{"formula": "polar orthorhombic ZrO2", "case": "(100) slab, slab thickness = 10.5 Å", "xc": "PET-OMat-S (machine-learned potential)", "surface energy [J/m2]": 1.11, "lab value": "ZrO2 (monoclinic, P21/c): mean surface energy 1.9 J/m² (surface enthalpy, derived from calorimetric data)"}
{"formula": "NbVMoO8 (niobium vanadium molybdenum oxide)", "sg": "Cm", "xc": "rSCAN", "remark": "doubtful: it includes the strain energy of another functional's geometry", "formation energy [eV/atom]": -2.40}
{"formula": "RbNbO3 (rubidium niobium oxide)", "sg": "P4mm", "case": "neutral vacant Rb site, supercell of 30 atoms", "xc": "PBE", "remark": "doubtful", "net spin moment of the cell [μB]": 0.106, "largest spin moment on one atom [μB]": 0.010}
{"formula": "LuAlTa2O8 (lutetium aluminum tantalum oxide)", "sg": "Immm", "xc": "PBEsol", "mean electronic relative permittivity": 4.891, "long-wavelength refractive index (mean over directions)": 2.212}